We ran HSE06 on a film with its surfaces parallel to the (010) planes of MoPt2Si2Ge (≈9-Å-thick layer with the outermost Si substituted by V, indices in the ordered crystal's lattice basis) and found that its vacuum work function is 3.75 eV. We ran PBEsol on the (110) surface of PdZn8 (I4/mmm) (11.5 Å film) and found that its vacuum work function is 4.43 eV. When a sheet of Ni2PTe2 (P63/mmc) (3 layers) is calculated with HSE06+D3(BJ), the vacuum work function is 4.46 eV. When the (010) surface of YNiGa (Pnma) (4.2 Å film) is calculated with r2SCAN, the vacuum work function is 2.91 eV. When As substituting for O in a sheet of GeO (6.25% As) is calculated with MGGAC, the vacuum work function is 5.53 eV. We ran HSE06 on the (110) surface of Hf2PdCu (P4/mmm) (4.6 Å film) and found that its vacuum work function is 4.01 eV. When the (100) surface of Ti2PtNi2 (P4/mbm) (13.4 Å film) is calculated with PBEsol, the vacuum work function is 4.00 eV. When the (100) face of SrRuPF (P4/nmm) (d_slab = 14.0 Å) is calculated with r2SCAN+SOC, the vacuum work function is 3.50 eV. We ran PBEsol on an As-on-S substitution (AsS) in a sheet of TaS2 (tantalum disulfide) (4.17% As doping) (remark: doubtful: the cells may differ in a second way, such as a distortion that only some of them made, so their differences needn't come from the stated change) and found that its vacuum work function is 5.89 eV. When the (10-10) face of YPo (Fm-3m) (d_slab = 7.6 Å) is calculated with r2SCAN+D3(BJ)-ATM+SOC, the vacuum work function is 3.53 eV. When the (100) face of U2Pt2In (P4/mbm) (d_slab = 7.7 Å) is calculated with HSE06 (remark: not the ground state), the vacuum work function is 3.23 eV. When the (010) face of Mn3ReO6 (P21/c) (d_slab = 7.8 Å) is calculated with r2SCAN+rVV10 (remark: not the ground state; doubtful), the vacuum work function is 4.23 eV. When a film with its surfaces parallel to the (101) planes of Nb8Ru (roughly 9 Å in thickness, corresponding to a {310} face of the cubic parent) is calculated with PBEsol, the vacuum work function is 3.77 eV. When the (100) face of Nb7Ru (I4/mmm) (d_slab = 9.1 Å) is calculated with PBEsol, the vacuum work function is 4.48 eV. When a (101) film of Sr2Ag2In (about 9 Å thick (on the ordered crystal's own axes), with Na for the outermost Sr) is calculated with r2SCAN, the vacuum work function is 2.78 eV. When the (110) face of MnFe2Ge (F-43m) (d_slab = 7.9 Å) is calculated with HSE06 (remark: doubtful), the vacuum work function is 4.58 eV. When the (11-20) surface of Co2PdNi4 (R3m) (5.0 Å film) is calculated with PBEsol, the vacuum work function is 4.60 eV. We ran r2SCAN on the (11-20) face of HfSi2 (hafnium disilicide) (P6222) (d_slab = 10.6 Å) and found that its vacuum work function is 3.44 eV. As measured, HfSi2 (Cmcm) has a work function of 4.51 eV (298 K). When the (100) face of BaMgAg (P4/nmm) (d_slab = 9.4 Å) is calculated with HSE06, the vacuum work function is 2.74 eV. When the (001) surface of SrNbO3 (Pnma) (5.7 Å film) is calculated with r2SCAN+D3(BJ)-ATM, the vacuum work function is 2.54 eV. When the (100) face of orthorhombic CaVO3 (d_slab = 8.0 Å) is calculated with PBEsol (remark: doubtful), the vacuum work function is 3.74 eV. We ran vdW-DF-cx on the (0001) face of MoPt3Pd3 (P63/m) (d_slab = 4.5 Å) and found that its vacuum work function is 5.43 eV. When the (110) face of ScZr4Cu (P4/mmm) (d_slab = 6.7 Å) is calculated with vdW-DF-cx, the vacuum work function is 2.99 eV. When the (100) face of Mg2La2Sb2N (I4/mmm) (d_slab = 9.1 Å) is calculated with vdW-DF3-opt2, the vacuum work function is 3.56 eV. When the (110) face of ScZrRuGa (P4mm) (d_slab = 11.5 Å) is calculated with rev-vdW-DF2, the vacuum work function is 4.33 eV. We ran rMS-RPBEl on the (101) face of RuNi2Al3 (P4/mmm) (d_slab = 8.4 Å) and found that its vacuum work function is 4.31 eV. We ran HSE06 on the (11-20) face of Y2PTe (P63/mmc) (d_slab = 4.1 Å) and found that its vacuum work function is 3.44 eV. We ran r2SCAN+D4 on the (001) surface of Au5Ag6Zn (Immm) (6.0 Å film) and found that its vacuum work function is 4.59 eV. We ran PBEsol on a film with its surfaces parallel to the (110) planes of Y2ZnIn (t ≈ 10 Å, outermost In atoms replaced with Pb) and found that its vacuum work function is 3.66 eV. When the (11-20) face of BaSrZn2Sn2 (P-3m1) (d_slab = 6.9 Å) is calculated with r2SCAN, the vacuum work function is 3.57 eV. We ran PBEsol on the (10-10) face of Ti5Si (R32) (d_slab = 8.6 Å) and found that its vacuum work function is 3.45 eV. We ran r2SCAN on a film with its surfaces parallel to the (10-10) planes of TiTaAl (t ≈ 8 Å, outermost Al atoms replaced with In) and found that its vacuum work function is 4.16 eV.